Simulation summary

SrCuCrS₃ (Cmcm) by r2SCAN -> hole effective density of states (Nv) at room temperature 2.4e+19 cm⁻³, separation of the two highest valence bands in the VBM spin channel 0.12 eV, absolute energy difference between the majority- and minority-spin VBMs 0.03 eV
CaAgCl₄ (I4₁md) by r2SCAN+rVV10 -> hole effective density of states (Nv) at room temperature 2.8e+20 cm⁻³, separation of the two highest valence bands in the VBM spin channel 0.00 eV, absolute energy difference between the majority- and minority-spin VBMs 0.36 eV
Mn2(SO4)3 (P21/c) by r2SCAN+U -> hole effective density of states (Nv) at room temperature 1.1e+20 cm⁻³, separation of the two highest valence bands in the VBM spin channel 0.00 eV, absolute energy difference between the majority- and minority-spin VBMs 0.65 eV
Gd2TiMoO8 (I-4) by r2SCAN -> hole effective density of states (Nv) at room temperature 8e+20 cm⁻³, separation of the two highest valence bands in the VBM spin channel 0.00 eV, absolute energy difference between the majority- and minority-spin VBMs 0.00 eV